DFT results

[r2SCAN+rVV10] β-Si3N4(0001) with 6.0 F and 6.0 NH per nm², reaction Si* + F* + Si(CH3)3(OCH3)(g) → Si(OCH3)* + SiF(CH3)3(g) at a top Si atom (originally bonded to 3 N and 1 F), 1.50 nm² cell (remark: not checked against measurements): reaction energy of the ligand's uptake = -0.15 eV
[HSE06 ΔSCF on r2SCAN geometries] a-In–Ga–Zn–O with cation ratio In:Ga:Zn = 5:1:3, Ga atom (with a share of the trapped electrons; neighbours O at 1.86, 1.91 and 1.94 Å; nearest metal Zn at 2.38 Å; 1.71 Å from the defect) at an O vacancy (charge 0; the missing O was bonded to 2 In, 1 Ga and 1 Zn; nearest metals Ga at 1.7 Å, Zn at 1.7 Å, In at 2.5 Å, In at 3.0 Å and Ga at 3.5 Å) (remark: not checked against measurements; a learned potential made the glass): core-level Ga 2p binding-energy shift (relative to its element's mean in the defect-free film) = -0.85 eV
[r2SCAN+rVV10] Pd single atom + 21.8° 5/7 tilt GB (B-B bonds) in free-standing h-BN monolayer, as adsorbed, bottom-side approach (remark: this method missed its lab check): height above the sheet's mid-plane = -1.82 Å
[transition-state theory on r2SCAN+rVV10] clean TiN(100), reaction [C2H3O2]* + Mo(C6H6)2 → [C2H3O2]Mo(C6H6)* + C6H6 at a full inhibitor layer of acetic acid (bound by AcOH → C2H3O2* + ½ H2; 5.6 per nm²), less one molecule per cell,, in-plane cell area 1.78 nm², pressure of the gas 10 Pa (remark: not checked against measurements; its electronic state is in doubt; with estimated vibrations): Arrhenius activation energy of desorption of the gaseous product (250 °C) = 0.33 eV, log10 of the prefactor of desorption of the gaseous product in s⁻¹ (250 °C) = 15.9, log10 of the rate constant of desorption of the gaseous product in s⁻¹ (250 °C) = 12.7
[r2SCAN with HSE06 band edges] ceria (CeO2), Si_i, chemical potentials referenced to the elemental phases (remark: a lower state may be missing; an unsure finite-size correction; not checked against measurements): formation energy with Fermi level in mid gap = -2.61 eV, most stable charge with Fermi level in mid gap = 4 e
[r2SCAN+rVV10] a-SiO2 (4.1 OH/nm²), reaction O-H* + MoF6 → O-MoF5* + HF at a full inhibitor layer of acetic acid (bound by AcOH + OH* → C2H3O2* + H2O; 3.4 per nm²), 1.45 nm² periodic slab model (remark: one patch of a glass that a learned potential made; the slab has a lower form): Bader charge of the reacting O atom at the transition state = -1.39 e, Bader charge of the reacting H atom at the transition state = 0.71 e, Bader charge of the reacting Mo atom at the transition state = 3.16 e, Bader charge of the reacting F atom at the transition state = -0.69 e
[HSE06 on r2SCAN geometries] a-In–Ga–Zn–O with cation ratio In:Ga:Zn = 2:1:1, O atom (bonded to 3 In; 3.33 Å from the defect) at an O vacancy (charge +2; the missing O was bonded to 2 In and 1 Zn; nearest metals In at 2.5 Å, In at 2.5 Å, Zn at 2.6 Å, Ga at 2.7 Å and Ga at 3.4 Å) (remark: such values missed their lab check; a learned potential made the glass): quadrupole coupling C_Q of ¹⁷O = 6.03 MHz
[scalar-relativistic LDA] an isolated pair of neutral C and F atoms, lowest electronic state found, relative to the separate atoms (remark: not checked against measurements): interaction energy (0.6 Å apart) = 70.93 eV, interaction energy (0.7 Å apart) = 31.94 eV, interaction energy (0.8 Å apart) = 11.65 eV, interaction energy (0.9 Å apart) = 1.225 eV, interaction energy (1 Å apart) = -3.946 eV, interaction energy (1.1 Å apart) = -6.296 eV
[ωB97M-V//ωB97X-D3(BJ)] dissociation of SeCl(SH)⁻ into Se(SH)⁻ and Cl in the gas phase (remark: not checked against measurements): dissociation energy at 0 K = 2.28 eV
[LAK on r2SCAN geometries] R3m InGaZnO4 with Sb substituted for 4% of the Ga atoms (4.9×10²⁰ cm⁻³), Ga and Zn on separate crystal planes, periodically arranged neutral dopants, cell fixed to the undoped r2SCAN one, spin-orbit interaction omitted (remark: not checked against measurements): shift of the valence band edge on doping (aligned at the host's cores) = -0.002 eV, spectral weight kept by the valence band edge = 99 %, share of the valence band edge on Sb = 0.0 %
[harmonic transition-state theory on rev-vdW-DF2] the reaction CH3N(C)CH2CH(CH2)O* → CH3N(C)CH2CHCH2* + O* on Ni(111) (remark: this method missed its lab check on barriers): log10 of the forward rate constant in s⁻¹ (200 °C) = 8.8, log10 of the forward rate constant in s⁻¹ (300 °C) = 9.6, log10 of the forward rate constant in s⁻¹ (400 °C) = 10.1, log10 of the backward rate constant in s⁻¹ (300 °C, per site at unit coverages) = 2.6
[PBEsol on r2SCAN geometries] Ta (#229), Ta-site Ga at the energy barrier top for 1/2[1-11] shear on (110) (remark: not checked against measurements): segregation energy (on the site nearest the fault plane, negative if bound) = -0.155 eV
[HSE06 on r2SCAN geometries] amorphous ternary oxide containing indium and zinc in a mole ratio of 1 to 2, O atom (bonded to 1 In and 2 Zn; 3.44 Å from the defect) at an O vacancy (charge 0; the missing O was bonded to 2 In and 2 Zn; nearest metals In at 1.5 Å, Zn at 1.9 Å, In at 2.6 Å, Zn at 3.0 Å and Zn at 3.0 Å) (remark: such values missed their lab check; a learned potential made the glass): quadrupole coupling C_Q of ¹⁷O = 3.68 MHz
[r2SCAN with HSE06 band edges] GaAs, Pd_Ga, under the most favourable growth conditions for the dopant, Δμ_Pd = -0.62 eV and Δμ_Ga = -0.7 eV relative to the elemental phases (remark: a lower state may be missing; not checked against measurements): formation energy with Fermi level at valence band top (charge 0) = 1.69 eV, formation energy with Fermi level at valence band top (charge -1) = 2.40 eV, formation energy with Fermi level in mid gap = 1.69 eV
[ωB97M-V//ωB97X-D3(BJ)] gaseous Y(SH)3, name: tris(sulfanyl)yttrium: S 3p share of the orbital emptied by vertical ionization = 98 %, root-mean-square radius of the orbital emptied by vertical ionization = 2.7 Å
[HSE06+D3(BJ)//r2SCAN+rVV10] In6 cluster adsorbed on Si(111) with 1 ML H (H to top Si atom ratio of 1:1), adsorbed without reacting with the surface (remark: the same calculation in r2SCAN+rVV10 missed its lab check; a larger cell may hold a lower, longer shape; the program warned about an electronic state; the flat form may be barely stable, or a saddle): energy of the heaped or upright form less the flat-lying form = -0.23 eV